Calculated properties

compound  symmetry  system  theory  remark  result
Nb14WRh  Cmmm  neutral Nb vacancy (site 2 of 6), 32-atom cell  GGA-PBEsol  -  density of states within about 0.4 eV of the Fermi level 1.034 states/eV per atom
antiferroelectric potassium cyanide  -  (001) face, 15.8 Å slab  r2SCAN+rVV10  doubtful: it includes the strain energy of another functional's geometry  surface energy 0.36 J/m²
cubic CoPTe  P2₁3  (001) face, 5.8 Å slab  mTASK  -  electron affinity 4.17 eV
hexagonal P₃V₅  P6₃/mcm  neutral vanadium self-interstitial, 32-atom cell, P-rich growth conditions  GGA-PBEsol  -  defect formation energy 3.62 eV
Ti2FeRh5B2  P4/mbm  Cu substituting for Rh (14-fold site), 1 in 20  PET-OMat-S (machine-learned potential)  -  substitution energy 1.20 eV
tetragonal Ba₃LaO₁₂Ti₄  P4/mmm  strontium-for-barium substitution (site 2 of 3), substitution level 1/6  HSE06  doubtful: it includes the strain energy of another functional's geometry  substitution energy -0.36 eV
scheelite-type lutetium orthovanadate  -  -  GGA-PBEsol  -  hole mass (harmonic mean over directions) 2.005 m_e
TaReSi  P31m  neutral Si vacancy (9-fold site), 27-atom cell, from the pure elements  GGA-PBEsol  -  defect formation energy 1.79 eV
Tl2HgSe2  Pbam  (010) surface, 11.4 Å film  HSE06  -  calculated band gap 1.83 eV
tetragonal PPd₅Zn  P4/mmm  -  OFR2  -  density of states within about 0.4 eV of the Fermi level 0.483 states/eV per atom
monoclinic HgSe₆Sn₅  C2/m  -  BEEF-vdW  -  density of states within about 0.4 eV of the Fermi level 0.282 states/eV per atom
hexagonal Si₃Y₅  P6₃/mcm  manganese-for-silicon substitution, substitution level 1/12  r²SCAN  -  lattice constant a 8.477 Å; lattice constant c 6.388 Å; mean distance from the doped site to its 11 nearest neighbours 3.196 Å; change in volume per atom 0.531 %
rhombohedral zinc silicon nitride (ZnSiN₂)  R3m  neutral zinc self-interstitial, supercell of 28 atoms  r2SCAN+D3(BJ)  doubtful: the result may have an error that comes from the set-up or the analysis  largest shift of a host atom 1.690 Å
AuIn8  I4/mmm  -  GGA-PBEsol  -  energy of formation -0.01 eV per atom
rhombohedral ordered Ga₀.₅Al₀.₅Bi  R3m  (112̄0) face, 9.0 Å slab  N12  -  electron affinity 3.44 eV
triclinic Cu₄Ni₂Pd  P1̄  -  PBEsol+DMFT  -  largest lasting moment of a d shell in the paramagnet 0.290 μB; largest instantaneous moment of a d shell 0.998 μB; mass enhancement of the quasiparticles 1.906